At the DFT (PBEsol) level, SnMgTe2 (R-3m) (under 3 GPa) shows a density of electronic states g(E) within roughly 0.2 eV on either side of the Fermi level of 0.071 states/eV per atom.
At the DFT (PBEsol) level, V2InC (P63/mmc) (+1.5% biaxial strain in the (0001) plane) shows a density of electronic states g(E) within roughly 0.2 eV on either side of the Fermi level of 0.692 states/eV per atom, an E_strained − E_unstrained of 5.931 meV per atom and an average in-plane stress (σ_xx + σ_yy)/2 (tensile > 0) of 4.620 GPa.
According to revPBE, ZrTe (P-6m2) (+1.5% biaxial strain in the (0001) plane) (remark: doubtful) has a density of electronic states g(E) within roughly 0.2 eV on either side of the Fermi level of 0.179 states/eV per atom.
At the DFT (PBE) level, PtSn4-type IrSn4 (biaxial ε_∥ = -0.75%, (001) plane) (remark: doubtful) shows a density of electronic states g(E) within roughly 0.2 eV on either side of the Fermi level of 0.415 states/eV per atom.
At the AM05 level, La2Pd3IrGe4 (P4mm) shows a density of electronic states g(E) within roughly 0.2 eV on either side of the Fermi level of 0.592 states/eV per atom.
At the r2SCAN+rVV10 level, PbSn (P4/mmm) shows a density of electronic states g(E) within roughly 0.2 eV on either side of the Fermi level of 0.559 states/eV per atom and a Fermi-surface average of v_F of 12.50 10⁵ m/s.
At the PBE+D3(BJ) level, PtSTe (P-6m2) shows a density of electronic states g(E) within roughly 0.2 eV on either side of the Fermi level of 0.562 states/eV per atom.
At the DFT (PBE) level, ordered Hf0.5Ti0.5N (Pmmn) (biaxial ε_∥ = -2%, (001) plane) shows a density of electronic states g(E) within roughly 0.2 eV on either side of the Fermi level of 0.360 states/eV per atom, an E_strained − E_unstrained of 14.95 meV per atom and an average in-plane stress (σ_xx + σ_yy)/2 (tensile > 0) of -11.36 GPa.
At the DFT (PBE) level, Co2Cu3 (R-3m) (biaxial ε_∥ = +0.5%, (0001) plane) shows a density of electronic states g(E) within roughly 0.2 eV on either side of the Fermi level of 0.871 states/eV per atom, a spin polarisation near the Fermi level of -61.33 %, a max. atomic spin moment m_s of 1.668 Bohr magnetons, an E_strained − E_unstrained of 0.685 meV per atom and an average in-plane stress (σ_xx + σ_yy)/2 (tensile > 0) of 1.817 GPa.
At the DFT (r2SCAN) level, Pd3Au3Sn2 (Pmm2) (at 8 GPa) shows a density of electronic states g(E) within roughly 0.2 eV on either side of the Fermi level of 0.344 states/eV per atom.
At the DFT (r2SCAN) level, Ca2Hg3Ge (R-3m) (remark: doubtful: the k-mesh, or the interpolation on it, may be too coarse) shows a density of electronic states g(E) within roughly 0.2 eV on either side of the Fermi level of 0.423 states/eV per atom.
According to DFT (r2SCAN), HfVCSi (R3m) has a density of electronic states g(E) within roughly 0.2 eV on either side of the Fermi level of 0.492 states/eV per atom, a Fermi-surface average of v_F of 3.678 10⁵ m/s, a spin polarisation near the Fermi level of 8.47 % and a max. atomic spin moment m_s of 0.681 Bohr magnetons.
According to DFT (PBEsol), BaSrRuHfO6 (F-43m) has a density of electronic states g(E) within roughly 0.2 eV on either side of the Fermi level of 0.273 states/eV per atom, a spin polarisation near the Fermi level of -90.05 % and a max. atomic spin moment m_s of 1.376 Bohr magnetons.
At the DFT (PBE) level, Pt2GeSi (P21/m) (+1.5% biaxial strain in the (010) plane, other dimensions held) shows a density of electronic states g(E) within roughly 0.2 eV on either side of the Fermi level of 0.288 states/eV per atom, an E_strained − E_unstrained of 7.032 meV per atom and an average in-plane stress (σ_xx + σ_yy)/2 (tensile > 0) of 4.622 GPa.
According to PBE+rVV10L, Zr5Al2C3 (R-3m) has a density of electronic states g(E) within roughly 0.2 eV on either side of the Fermi level of 0.302 states/eV per atom.
According to DFT (PBEsol), half-Heusler VNiAs has a density of electronic states g(E) within roughly 0.2 eV on either side of the Fermi level of 0.925 states/eV per atom, a Fermi-surface average of v_F of 1.511 10⁵ m/s, a spin polarisation near the Fermi level of 70.53 %, a modulus of rigidity (Hill average) of 41.91 GPa, a Young's modulus E in the Hill approximation of 115.5 GPa and a stiffness matrix element C11 of 202.5 GPa.
At the RPBE level, GeIn2S2Te2 (I-4m2) (remark: doubtful) shows a density of electronic states g(E) within roughly 0.2 eV on either side of the Fermi level of 0.249 states/eV per atom.
At the DFT (PBE) level, ScNi5 (P6/mmm) (biaxial ε_∥ = +1.2%, (10-10) plane) shows a density of electronic states g(E) within roughly 0.2 eV on either side of the Fermi level of 1.015 states/eV per atom, a spin polarisation near the Fermi level of -32.13 %, a max. atomic spin moment m_s of 0.371 Bohr magnetons, an E_strained − E_unstrained of 3.234 meV per atom and an average in-plane stress (σ_xx + σ_yy)/2 (tensile > 0) of 3.404 GPa.
At the DFT (PBEsol) level, TiVO4 (I-4m2) shows a density of electronic states g(E) within roughly 0.2 eV on either side of the Fermi level of 0.516 states/eV per atom, a spin polarisation near the Fermi level of 88.98 % and a max. atomic spin moment m_s of 0.723 Bohr magnetons.
At the RPBE level, Cs2TaBiS6 (Fm-3m) shows a density of electronic states g(E) within roughly 0.2 eV on either side of the Fermi level of 0.832 states/eV per atom.
According to DFT (r2SCAN), IrAg (Cmmm) (cell parameters taken from IrCu) has a density of electronic states g(E) within roughly 0.2 eV on either side of the Fermi level of 0.889 states/eV per atom and a Fermi-surface average of v_F of 4.821 10⁵ m/s.
At the DFT (PBEsol) level, WCo3PtPd3 (P-4m2) shows a density of electronic states g(E) within roughly 0.2 eV on either side of the Fermi level of 0.860 states/eV per atom, a spin polarisation near the Fermi level of -51.94 % and a max. atomic spin moment m_s of 1.132 Bohr magnetons.
According to DFT (PBE), Ti2PtNiSi4 (Pm) (biaxial ε_∥ = +1%, (010) plane) has a density of electronic states g(E) within roughly 0.2 eV on either side of the Fermi level of 0.602 states/eV per atom, an E_strained − E_unstrained of 1.738 meV per atom and an average in-plane stress (σ_xx + σ_yy)/2 (tensile > 0) of 1.956 GPa.
At the WC level, LaAgO3 (Pm-3m) shows a density of electronic states g(E) within roughly 0.2 eV on either side of the Fermi level of 0.177 states/eV per atom.
According to DFT (PBE), Ba2TiVS6 (P-3m1) (remark: doubtful) has a density of electronic states g(E) within roughly 0.2 eV on either side of the Fermi level of 0.336 states/eV per atom and a spin polarisation near the Fermi level of 43.28 %.
At the DFT (LDA) level, Al (aluminum) (Fm-3m) shows a density of electronic states g(E) within roughly 0.2 eV on either side of the Fermi level of 0.369 states/eV per atom, a Fermi-surface average of v_F of 15.12 10⁵ m/s, a modulus of rigidity (Hill average) of 36.31 GPa, a Young's modulus E in the Hill approximation of 95.17 GPa, a stiffness matrix element C11 of 129.1 GPa and a stiffness matrix element C12 of 61.11 GPa. In the lab, it shows a shear modulus of 26 GPa (typical value), a Young's modulus of 70 GPa (fcc), a C11 of 108.2 GPa (single crystal, 293 K, isothermal) and a C12 of 60.41 GPa (single crystal, 298 K).
According to rev-vdW-DF2, CrNiAs2Se6 (C2) has a density of electronic states g(E) within roughly 0.2 eV on either side of the Fermi level of 0.280 states/eV per atom, a spin polarisation near the Fermi level of -11.82 % and a max. atomic spin moment m_s of 2.379 Bohr magnetons.
At the DFT (PBE) level, Ba2TiMoO6 (P4/mmm) shows a density of electronic states g(E) within roughly 0.2 eV on either side of the Fermi level of 0.260 states/eV per atom.
At the PBE+D3(BJ) level, Cu3AuCl4 (I4/mmm) (remark: doubtful) shows a density of electronic states g(E) within roughly 0.2 eV on either side of the Fermi level of 0.203 states/eV per atom.
According to rev-vdW-DF2, monoclinic titanium monoxide (C2/m) has a density of electronic states g(E) within roughly 0.2 eV on either side of the Fermi level of 0.358 states/eV per atom.
At the DFT (PBEsol) level, a two-dimensional (2D) nanosheet of MnTe (manganese telluride) (remark: doubtful) shows a density of electronic states g(E) within roughly 0.2 eV on either side of the Fermi level of 0.666 states/eV per atom.
According to DFT (LDA), CdIn2SiO6 (P4/mmm) (under 16 GPa) has a density of electronic states g(E) within roughly 0.2 eV on either side of the Fermi level of 0.207 states/eV per atom.